Computed values

r²SCAN+rVV10 gives a free-standing (001) film of 3 cation layers cut from polar orthorhombic (Pca21) HfO2 (polar axis c, 1×2 cell, with 1 × (O²⁻ added on the positive face and O²⁻ taken off on the negative face) per 52 Å² cell) (remark: not checked against measurements; it may have no barrier to the lower form; only metastable) a CN_eff (cation layer 1 from the polarization's positive face) of 4.8, a CN_eff (cation layer 2 from the polarization's positive face) of 6.5 and a CN_eff (cation layer 3 from the polarization's positive face) of 5.1.

r²SCAN+rVV10 gives a free-standing (111) film of 5 cation layers cut from polar orthorhombic (Pca21) Hf0.5Zr0.5O2 (polar axis c, Hf and Zr in alternate planes, with 3 H2O taken up on each face and 1 × (H⁺ taken off on the positive face and H⁺ added on the negative face) per 45 Å² cell) (remark: not checked against measurements) a CN_eff (cation layer 1 from the polarization's positive face) of 6.5, a CN_eff (cation layer 2 from the polarization's positive face) of 6.7, a CN_eff (cation layer 3 from the polarization's positive face) of 6.8, a CN_eff (cation layer 4 from the polarization's positive face) of 6.8 and a CN_eff (cation layer 5 from the polarization's positive face) of 6.6.

r²SCAN+rVV10 predicts that a free-standing ZrO2 slab (parent phase: monoclinic P21/c, orientation: (-111), cation layers: 5) (3 NH3 adsorbed on each surface per 44 Å² cell) (remark: not checked against measurements) has an ECoN in cation layer 1 from the surface (mean of both sides) of 6.6, an ECoN in cation layer 2 from the surface (mean of both sides) of 6.7 and an ECoN in cation layer 3 from the surface (mean of both sides) of 6.7.